compound, symmetry, system, functional, remark, result
"one C atom on free-standing monolayer 1H-WS2 with two S vacancies, one in each face and as close as they can be", -, -, r2SCAN+rVV10, barely checked against measurements, "adsorption energy E_ads at the most favourable site (referenced to the free atom, positive means bound) 7.99 eV; energy of the deepest site relative to adsorption on the pristine sheet -6.24 eV"
gas-phase protolysis SiH(N(CH3)2)3 + HBr → SiHBr(N(CH3)2)2 + HN(CH3)2, -, -, transition-state theory with Eckart tunneling on r2SCAN-D4//ωB97X-D3(BJ), "the same calculation in ωB97M-V missed its lab check on rates; overstated, as the saddle lies below the reactants", log₁₀ of the rate coefficient in cm³ molecule⁻¹ s⁻¹ at 100 °C in the high-pressure limit -11.6; log₁₀ of the rate coefficient in cm³ molecule⁻¹ s⁻¹ at 200 °C in the high-pressure limit -12.1; log₁₀ of the rate coefficient in cm³ molecule⁻¹ s⁻¹ at 300 °C in the high-pressure limit -12.4; log₁₀ of the rate coefficient in cm³ molecule⁻¹ s⁻¹ at 400 °C in the high-pressure limit -12.6
regular-density glassy SiO2 (structure created by bond switching), -, "reaction Si-O + H2 → Si-H + H-O of one molecule with one Si-O bond, mean over 3 typical bonds", rev-vdW-DF2 on r2SCAN+rVV10 geometries, "barely checked against measurements; the glass is a bond-switching model; probably about 0.2 eV too low, to judge by coupled cluster on molecules", TS energy (relative to the isolated molecule and bare glass) 2.62 eV; barrier height from the molecule's lowest-energy configuration adjacent to the bond 2.61 eV
bare Au(111), -, "ordered monolayer of the phosphonic acid C11H23O3P (R-PO(OH)2 → RPO3H* + ½ H2, R = undec-10-enyl), 3.43 molecules per nm², 1 per cell", r2SCAN+rVV10 on rev-vdW-DF2 geometries, this kind of calculation missed its lab check; such changes were mostly too negative; without the herringbone reconstruction, change in work function after coating (Δφ) -0.51 eV
zinc-blende SiGe, -, "Ta-on-Si substitution, an ordered alloy, charge 0, spin 1/2, about D2d symmetry", DD-PBE0 on HSE06 geometries, -, total net spin on germanium atoms 0.15 electrons; total net spin on silicon atoms 0.12 electrons; total net spin on tantalum atoms 0.73 electrons
InGaZnO4 (space group R3m) doped with 1.4×10²¹ cm⁻³ Re on 11.1% of the In sites, -, "crystal with Ga and Zn in separate layers, periodic array of neutral dopants, at the undoped r2SCAN lattice, no spin-orbit coupling", r²SCAN, the same calculation in HSE06 missed its lab check, "calculated E_g(doped) − E_g(undoped), taken between host-like band edges 0.028 eV"
CH3CH(CH3)O(ads) → CH3C(CH3)O(ads) + H(ads) on Ti5Si3(0001) with mixed Si/Ti termination, -, -, rev-vdW-DF2, not checked against measurements; the program warned about an electronic state, "energy change of the surface reaction, each species adsorbed on its own -0.48 eV"
HZO (HfZrO4), Pc, "Au-on-Hf substitution, polar orthorhombic phase, Hf and Zr in alternate (001) planes, charge -2, spin 1/2, about C1 symmetry, nucleus: O with 1 Zr at 2.07 Å, 1 Hf at 2.08 Å and 1 Au at 2.09 Å, 2.09 Å from the atom with the most spin", DD-PBE0 on HSE06 geometries, -, ¹⁷O A_iso -64.1 MHz; uniaxial hyperfine constant b of the oxygen-17 nucleus (A∥ = a + 2b) -17.1 MHz; ¹⁷O quadrupolar coupling constant C_Q -4.44 MHz; Voronoi spin population of the atom 0.104 electrons
H-terminated Si(001)-(2×1) except at the reaction site, -, "reaction PHC(CH3)3* → PH2* + CH2C(CH3)2(g) (β-hydride elimination; the group's β H atom goes to the P atom that bore the alkyl) at the two atoms of one dimer (Si-PHC(CH3)3 and Si-H), 2.36 nm² cell", transition-state theory on rev-vdW-DF2//r2SCAN+rVV10, not checked against measurements; a lower path may exist; a structure isn't fully relaxed, log10[k(400 °C)/s⁻¹] -1.7; log10[k(600 °C)/s⁻¹] 2.0; log10[k(800 °C)/s⁻¹] 4.4; log10[k(1000 °C)/s⁻¹] 6.0
an extra F atom in amorphous Ru50Ta50, -, "in one cell, at the most stable site, with nearby atoms Ta 2.09, Ta 2.14, Ta 2.19 Å away, without zero-point energy", RPBE on rescaled r2SCAN geometries, not checked against measurements; a learned potential made the glass, ΔE_sol per atom from F2(g) at the lowest-energy site -1.45 eV
magnesium zinc selenide (MgZn7Se8), F-43m, "interstitial F atom, an ordered alloy", HSE06, a lower state may be missing; the host's gap may be too narrow; this method missed its lab check, trap level E_t − E_v (+1/−1) 0.59 eV; trap depth E_c − E_t (+1/−1) 1.90 eV
third transition state in the aqueous cleavage of the Si-O bond of Si(OH)3-OGe(OH)3 (a cluster model of SiGe's oxide) by H3PO4 with H3O⁺, -, "3 further explicit waters, etchant at 1 mol/L, its parts already together, associative path; at this point: Si-O breaks", ωB97M-V/SMD//B3LYP-D4, -, Wiberg index of the scissile Si–O bond to the leaving group 0.26; charge of the central Si in Knizia's intrinsic atomic orbital scheme 1.91 e; IAO charge on the leaving O -0.82 e
cubic boron arsenide, F-43m, "B vacancy paired with a Si-on-B substitution, charge -2", r²SCAN, such values missed their lab check; one k-point can split like atoms by about 0.3 eV, "initial-state shift in As 3d core-electron binding energy (ΔCEBE) from its perfect-crystal value, for a single atom 1.3 Å from the defect center -1.71 eV; initial-state E_B(defective) − E_B(pristine) for As 3d, averaged over 2 atoms 2.6 Å from the defect center -2.13 eV; initial-state E_B(defective) − E_B(pristine) for As 3d, averaged over 2 atoms 2.8 Å from the defect center -0.48 eV; initial-state shift in As 3d core-electron binding energy (ΔCEBE) from its perfect-crystal value, for a single atom 3.5 Å from the defect center -2.05 eV; initial-state shift in As 3d core-electron binding energy (ΔCEBE) from its perfect-crystal value, for a single atom 3.8 Å from the defect center -0.39 eV"
gaseous SbCl2(OSiMe3), -, name: dichloro(trimethylsiloxo)antimony, binary-encounter-Bethe (BEB) theory on G0W0 levels//ωB97X-D3(BJ), not checked against measurements, total cross section for ionization by electron impact at 100 eV 24.5 Å²; total cross section for ionization by electron impact at 200 eV 18.9 Å²; total cross section for ionization by electron impact at 500 eV 10.9 Å²; total cross section for ionization by electron impact at 1000 eV 6.52 Å²
clean RuO2(110) surface with an adsorbed Al_5 cluster, -, "lowest form found, unreacted with the surface", r2SCAN+rVV10, "this method missed its lab check; a larger cell may hold a lower, longer shape; rests on an intact structure that is metastable against reacting with the surface; the slab's magnetism may be an artefact; the flat form isn't level", "average adatom–adatom binding energy per atom of the cluster, isolated-adatom reference (positive = attractive) 0.00 eV; ΔE for detaching one adatom to infinite separation on the surface 0.13 eV; energy per atom above the bulk-metal reference -1.21 eV; cohesive energy per atom of the adsorbed cluster, including its bonding to the surface, vs. free atoms (positive = bound) 4.95 eV; E_3 + E_2 − E_N (adsorbed clusters, N the total number of atoms) -0.49 eV"
C-substituted m-phase HfO2 (P21/c) with an anion-site C fraction of 3.12% and a compensating O-vacancy fraction of 3.12%, -, "stress-free, Hf32C2O60 cell", HSE06 on r2SCAN+rVV10 geometries, not checked against measurements, "E_HOMO − E_HOMO(polar Pca2_1 phase), anion-aligned -2.03 eV; E_CBM − E_CBM(polar Pca21 phase), aligned at the anions -0.16 eV"